Mg(OH)2 (magnesium hydroxide) (Cm, No. 8) by r2SCAN+rVV10 -> calculated min. direct gap 4.92 eV
matlockite-type barium fluoroiodide (P4/nmm, No. 129) by HSE06 hybrid DFT -> calculated min. direct gap 4.92 eV
Ag2BaSnS4 (I222) by HSE06 hybrid DFT -> calculated min. direct gap 1.68 eV
MnPoBr6 (Fdd2, No. 43) by r2SCAN+U+rVV10 -> calculated min. direct gap 2.73 eV
Mg3SiS4Br2 (P21, No. 4) by HSE06 hybrid DFT -> calculated min. direct gap 4.60 eV
CoO(OH) (cobalt oxyhydroxide) (Pnma, No. 62), no spin by r2SCAN+U -> calculated min. direct gap 2.77 eV
Lu2FeAlO6 (P21/c, No. 14) by r2SCAN meta-GGA -> calculated min. direct gap 1.93 eV
NaLi2AgTa4O12 (Immm, No. 71) by r2SCAN meta-GGA -> calculated min. direct gap 1.71 eV
Ag2PdBr6 (R-3, No. 148) by HSE06 hybrid DFT -> calculated min. direct gap 1.30 eV
Na2MgGe5 (I-42d) by HSE06 hybrid DFT -> calculated min. direct gap 1.30 eV
Ti2SiO6 (C2) by HSE06 hybrid DFT -> calculated min. direct gap 5.79 eV, crystallographic density Dx 1.97 g/cm³, energy above the convex hull of competing phases 87 meV atom⁻¹
CoThS3 (Cmcm, No. 63) by r2SCAN meta-GGA -> calculated min. direct gap 0.81 eV
KAcPoTe (P-6m2, No. 187) by HSE06 hybrid DFT -> calculated min. direct gap 2.70 eV
LaV2OF5 (Fdd2) by r2SCAN meta-GGA -> calculated min. direct gap 1.84 eV
AlVO4 (aluminum vanadate) (I41md, No. 109) by HSE06 hybrid DFT -> calculated min. direct gap 2.09 eV
NiFeO(AsO4) (Imma, No. 74) by r2SCAN+U -> calculated min. direct gap 1.10 eV
K3CuC4 (R-3m, No. 166) by HSE06 hybrid DFT -> calculated min. direct gap 4.14 eV
Tl2Zr(BO3)2 (R-3m, No. 166) by HSE06 hybrid DFT -> calculated min. direct gap 4.78 eV
Li8Sb2Se (I4/mmm, No. 139) by HSE06 hybrid DFT -> calculated min. direct gap 2.10 eV
La2AlO3N (I4mm) by HSE06 hybrid DFT -> calculated min. direct gap 2.20 eV
NaMnBi (P4/nmm) by HSE06 hybrid DFT -> calculated min. direct gap 1.10 eV
Cu3PS4 (copper thiophosphate) (Pmn21, No. 31) by HSE06 hybrid DFT -> calculated min. direct gap 2.52 eV, crystallographic density Dx 4.13 g/cm³, energy above the convex hull of competing phases -92 meV atom⁻¹
Na3AuSe2 (R-3c, No. 167) by HSE06 hybrid DFT -> calculated min. direct gap 3.61 eV
CsZnAlF6 (Imma, No. 74) by HSE06 hybrid DFT -> calculated min. direct gap 7.56 eV